compound; case; functional; remark; reaction energy relative to isolated adsorbed species, without coadsorbate interactions [eV]
reaction CuO(dmap)* → CuO* + dmap* on Cu(111); dmap: 1-dimethylamino-2-propoxide; RPBE//rev-vdW-DF2; this method puts whole depositions too far uphill; 0.76